With r²SCAN, we obtain for AuPtMgY (F-43m, no. 216) a mean Bader effective charge Q_B of Y of 1.78 e, a mean Bader effective charge Q_B of Mg of 1.58 e, a mean Bader effective charge Q_B of Pt of -1.87 e and a mean Bader effective charge Q_B of Au of -1.49 e.
With r²SCAN, we obtain for TaAgS3 (Cmcm, no. 63) a mean Bader effective charge Q_B of Ag of 0.46 e, a mean Bader effective charge Q_B of Ta of 2.11 e and a mean Bader effective charge Q_B of S of -0.86 e.
Calculations on In3Au2Pd3 (P6_3/mcm, no. 193) with r²SCAN yield a mean Bader effective charge Q_B of Pd of -0.48 e, a mean Bader effective charge Q_B of Au of -0.31 e and a mean Bader effective charge Q_B of In of 0.68 e.
Calculations on Y3O2F5 (Pnma) with r²SCAN yield a mean Bader effective charge Q_B of Y of 2.33 e, a mean Bader effective charge Q_B of O of -1.42 e and a mean Bader effective charge Q_B of F of -0.83 e.
Calculations on CdCa3S4 (P4/mmm, no. 123) with r²SCAN yield a mean Bader effective charge Q_B of Ca of 1.52 e, a mean Bader effective charge Q_B of Cd of 1.01 e and a mean Bader effective charge Q_B of S of -1.39 e.
Calculations on PdIrYSi2 (I-4m2, no. 119) with r²SCAN yield a mean Bader effective charge Q_B of Y of 1.78 e, a mean Bader effective charge Q_B of Ir of -1.60 e, a mean Bader effective charge Q_B of Pd of -0.79 e and a mean Bader effective charge Q_B of Si of 0.31 e.
With r²SCAN, we obtain for Ni3Pd2AuSe8 (R3m) a mean Bader effective charge Q_B of Ni of 0.54 e, a mean Bader effective charge Q_B of Pd of 0.21 e, a mean Bader effective charge Q_B of Au of 0.03 e and a mean Bader effective charge Q_B of Se of -0.26 e.
Calculations on C13H14O7 (C2/c, no. 15) with r2SCAN+rVV10 yield a mean Bader effective charge Q_B of C of 0.23 e, a mean Bader effective charge Q_B of H of 0.40 e and a mean Bader effective charge Q_B of O of -1.23 e.
Calculations on Sc2Ir5P2 (P4/mmm) with r²SCAN yield a mean Bader effective charge Q_B of Sc of 1.72 e, a mean Bader effective charge Q_B of Ir of -0.65 e and a mean Bader effective charge Q_B of P of -0.10 e.
With r2SCAN+U, we obtain for Mn2La2BaO7 (I4/mmm, no. 139) a mean Bader effective charge Q_B of Ba of 1.57 e, a mean Bader effective charge Q_B of La of 2.11 e, a mean Bader effective charge Q_B of Mn of 1.77 e and a mean Bader effective charge Q_B of O of -1.33 e.
With r2SCAN+U+rVV10, we obtain for Cs5V2Cl12 (P-1) a mean Bader effective charge Q_B of Cs of 0.88 e, a mean Bader effective charge Q_B of V of 1.86 e and a mean Bader effective charge Q_B of Cl of -0.67 e.
With r2SCAN+U, we obtain for AgMn(PO4)2 (C2/m) a mean Bader effective charge Q_B of Ag of 1.19 e, a mean Bader effective charge Q_B of Mn of 2.13 e, a mean Bader effective charge Q_B of P of 3.87 e and a mean Bader effective charge Q_B of O of -1.38 e.
Calculations on PtPdTe3 (R-3, no. 148) with r2SCAN+rVV10 yield a mean Bader effective charge Q_B of Pd of -0.14 e, a mean Bader effective charge Q_B of Pt of -0.43 e and a mean Bader effective charge Q_B of Te of 0.19 e.
With r²SCAN, we obtain for BaPd2As2 (P21/m) a mean Bader effective charge Q_B of Ba of 1.30 e, a mean Bader effective charge Q_B of Pd of -0.31 e and a mean Bader effective charge Q_B of As of -0.34 e.
Calculations on Sn3Se2S (Immm, no. 71) with r2SCAN+rVV10 yield a mean Bader effective charge Q_B of Sn of 0.96 e, a mean Bader effective charge Q_B of Se of -0.92 e and a mean Bader effective charge Q_B of S of -1.04 e.
With r²SCAN, we obtain for AlPt12Mg3 (P4/mmm, no. 123) a mean Bader effective charge Q_B of Mg of 1.66 e, a mean Bader effective charge Q_B of Pt of -0.60 e and a mean Bader effective charge Q_B of Al of 2.18 e.